Calculated properties

At the HSE level, a Nb-on-Ta substitution in TaMo6 (No. 148) (1 in every 5 substituted) shows a DOS near E_F (about ±0.4 eV) of 0.414 states/eV per atom. According to r²SCAN, a Nb-on-Cu substitution in T′-phase La2CuO4 (1 in every 5 substituted) has a DOS near E_F (about ±0.4 eV) of 0.159 states/eV per atom. At the HSE12 level, a neutral vacant Pt site (next to 3 Pt) in La2Pt3Sn (No. 194) (36-site supercell) shows a DOS near E_F (about ±0.4 eV) of 0.461 states/eV per atom. According to SOGGA, La3Rh18Ga2Si10 (No. 5) (dopant pair: middle) has a DOS near E_F (about ±0.4 eV) of 0.391 states/eV per atom. At the r²SCAN level, Ni7Sn8 (P2/m) shows a DOS near E_F (about ±0.4 eV) of 0.391 states/eV per atom. According to HSE, a neutral vacant Pt site in Ba2PtPdGa6 (No. 166) (40-site supercell) has a DOS near E_F (about ±0.4 eV) of 0.279 states/eV per atom. At the r²SCAN level, a neutral vacant Ru site (next to 4 Co, 4 Ru and 4 Ta) in Ta2Ru3Co3 (No. 99) (32-site supercell) shows a DOS near E_F (about ±0.4 eV) of 1.037 states/eV per atom. According to GGA-PBEsol, a neutral Sr vacancy (4-fold site) in Sr5Ag3 (Fmmm) (32-atom cell) has a DOS near E_F (about ±0.4 eV) of 0.697 states/eV per atom. According to HSE, La substituting for Np in NpH3 (P-3m1) (1 in 12) has a DOS near E_F (about ±0.4 eV) of 0.117 states/eV per atom, a spin polarisation near the Fermi level of 5.78 %, a total magnetic moment per cell of 3.745 μ_B and a highest spin magnetic moment among all atomic sites of 3.002 μ_B. At the HSE level, neutral Ru on the Mg site (10-fold site) in Mg3Y4Ru2 (No. 10) (36-site supercell) shows a DOS near E_F (about ±0.4 eV) of 0.582 states/eV per atom. According to HISS, a neutral Ru self-interstitial in BaRu2Ge2 (No. 70) (30-site supercell) has a DOS near E_F (about ±0.4 eV) of 0.258 states/eV per atom. According to r²SCAN, Cd substituting for Pd in PdTl2 (I4/mcm) (1 in 8) has a DOS near E_F (about ±0.4 eV) of 0.421 states/eV per atom. According to HSEsol, Ta2NbWSe8 (Pmm2) has a DOS near E_F (about ±0.4 eV) of 0.412 states/eV per atom. At the r²SCAN+D3(BJ) level, a Se-on-Si substitution in 1T-SiTe2 (No. 164) (11.1% Se doping) shows a DOS near E_F (about ±0.4 eV) of 0.367 states/eV per atom. According to r²SCAN+SOC, P substituting for As (5-fold site) in La2Pd4GeAs3 (C222) (1 in 9) has a DOS near E_F (about ±0.4 eV) of 0.406 states/eV per atom. At the SG4 level, an Ag-on-Al substitution in AlB2 (No. 191) (1 in every 24 substituted) shows a DOS near E_F (about ±0.4 eV) of 0.129 states/eV per atom.